Relaxed structures from a DFT study of OC(O)CHCO adsorbed on Rh(100)

They can include metastable forms and reference structures, such as a clean host or a free molecule. Learned potentials proposed many of the starting structures, and made any amorphous part.

A slab (C3HO3Rh80), relaxed in rev-vdW-DF2 with the first 48 atoms held:
87
Lattice="10.7803 0 0 0 10.7803 0 0 0 25" pbc="T T F"
Rh 0 0 6
Rh 2.695 0 6
Rh 5.39 0 6
Rh 8.085 0 6
Rh 0 2.695 6
Rh 2.695 2.695 6
Rh 5.39 2.695 6
Rh 8.085 2.695 6
Rh 0 5.39 6
Rh 2.695 5.39 6
Rh 5.39 5.39 6
Rh 8.085 5.39 6
Rh 0 8.085 6
Rh 2.695 8.085 6
Rh 5.39 8.085 6
Rh 8.085 8.085 6
Rh 1.347 1.347 7.906
Rh 4.043 1.347 7.906
Rh 6.738 1.347 7.906
Rh 9.433 1.347 7.906
Rh 1.347 4.043 7.906
Rh 4.043 4.043 7.906
Rh 6.738 4.043 7.906
Rh 9.433 4.043 7.906
Rh 1.347 6.738 7.906
Rh 4.043 6.738 7.906
Rh 6.738 6.738 7.906
Rh 9.433 6.738 7.906
Rh 1.347 9.433 7.906
Rh 4.043 9.433 7.906
Rh 6.738 9.433 7.906
Rh 9.433 9.433 7.906
Rh 0 0 9.811
Rh 2.695 0 9.811
Rh 5.39 0 9.811
Rh 8.085 0 9.811
Rh 0 2.695 9.811
Rh 2.695 2.695 9.811
Rh 5.39 2.695 9.811
Rh 8.085 2.695 9.811
Rh 0 5.39 9.811
Rh 2.695 5.39 9.811
Rh 5.39 5.39 9.811
Rh 8.085 5.39 9.811
Rh 0 8.085 9.811
Rh 2.695 8.085 9.811
Rh 5.39 8.085 9.811
Rh 8.085 8.085 9.811
Rh 4.052 1.333 11.734
Rh 6.728 1.328 11.735
Rh 9.425 1.335 11.721
Rh 1.348 1.352 11.71
Rh 1.343 4.043 11.716
Rh 6.737 4.029 11.723
Rh 4.051 4.053 11.735
Rh 9.422 4.059 11.733
Rh 1.341 6.737 11.722
Rh 4.045 6.743 11.723
Rh 6.742 6.73 11.733
Rh 9.416 6.753 11.749
Rh 1.351 9.43 11.721
Rh 4.061 9.432 11.746
Rh 9.436 9.427 11.732
Rh 6.747 9.43 11.754
Rh 0.022 0.008 13.538
Rh 2.67 0.005 13.547
Rh 0.006 2.693 13.548
Rh 2.686 2.695 13.547
Rh 5.381 2.696 13.542
Rh 8.093 2.682 13.536
Rh 2.673 5.386 13.545
Rh 2.676 8.082 13.546
Rh 8.138 0.088 13.589
Rh 5.323 5.343 13.598
Rh 8.143 5.314 13.611
Rh 0.016 5.385 13.551
Rh 0.013 8.086 13.552
Rh 5.328 0.047 13.659
Rh 5.311 8.054 13.651
Rh 8.126 7.982 13.753
C 6.77 7.163 14.989
O 6.724 5.855 15.168
O 7.758 9.585 15.175
C 6.469 9.499 15.554
C 5.985 8.129 15.702
O 5.78 10.545 15.756
H 5.22 7.878 16.441

A slab (C3HO3Rh80), relaxed in rev-vdW-DF2 with the first 48 atoms held:
87
Lattice="10.7803 0 0 0 10.7803 0 0 0 25" pbc="T T F"
Rh 0 0 6
Rh 2.695 0 6
Rh 5.39 0 6
Rh 8.085 0 6
Rh 0 2.695 6
Rh 2.695 2.695 6
Rh 5.39 2.695 6
Rh 8.085 2.695 6
Rh 0 5.39 6
Rh 2.695 5.39 6
Rh 5.39 5.39 6
Rh 8.085 5.39 6
Rh 0 8.085 6
Rh 2.695 8.085 6
Rh 5.39 8.085 6
Rh 8.085 8.085 6
Rh 1.347 1.347 7.906
Rh 4.043 1.347 7.906
Rh 6.738 1.347 7.906
Rh 9.433 1.347 7.906
Rh 1.347 4.043 7.906
Rh 4.043 4.043 7.906
Rh 6.738 4.043 7.906
Rh 9.433 4.043 7.906
Rh 1.347 6.738 7.906
Rh 4.043 6.738 7.906
Rh 6.738 6.738 7.906
Rh 9.433 6.738 7.906
Rh 1.347 9.433 7.906
Rh 4.043 9.433 7.906
Rh 6.738 9.433 7.906
Rh 9.433 9.433 7.906
Rh 0 0 9.811
Rh 2.695 0 9.811
Rh 5.39 0 9.811
Rh 8.085 0 9.811
Rh 0 2.695 9.811
Rh 2.695 2.695 9.811
Rh 5.39 2.695 9.811
Rh 8.085 2.695 9.811
Rh 0 5.39 9.811
Rh 2.695 5.39 9.811
Rh 5.39 5.39 9.811
Rh 8.085 5.39 9.811
Rh 0 8.085 9.811
Rh 2.695 8.085 9.811
Rh 5.39 8.085 9.811
Rh 8.085 8.085 9.811
Rh 1.355 1.347 11.734
Rh 4.044 1.336 11.725
Rh 6.736 1.349 11.727
Rh 9.439 1.347 11.728
Rh 4.056 4.044 11.71
Rh 6.741 4.041 11.729
Rh 9.429 4.035 11.728
Rh 1.344 4.053 11.727
Rh 1.346 6.746 11.733
Rh 4.028 6.728 11.744
Rh 6.737 6.738 11.724
Rh 9.447 6.72 11.748
Rh 1.347 9.436 11.739
Rh 4.026 9.446 11.748
Rh 6.737 9.432 11.722
Rh 9.445 9.445 11.744
Rh 5.401 5.391 13.549
Rh 10.772 8.085 13.548
Rh 2.755 0.026 13.63
Rh 5.401 0.002 13.553
Rh 10.718 0.003 13.611
Rh 2.726 2.743 13.596
Rh 5.384 2.696 13.551
Rh 8.066 2.692 13.553
Rh 2.743 5.42 13.613
Rh 8.074 5.39 13.552
Rh 10.74 5.399 13.617
Rh 2.704 8.091 13.552
Rh 5.395 8.087 13.554
Rh 8.082 8.084 13.554
Rh 8.066 10.778 13.551
Rh 10.704 2.664 13.661
C 1.434 3.408 14.954
O 1.385 4.737 15.127
O 1.306 0.182 15.188
C 0.601 2.502 15.696
C 1.137 1.162 16.127
H 10.714 2.946 16.445
O 1.387 0.945 17.288
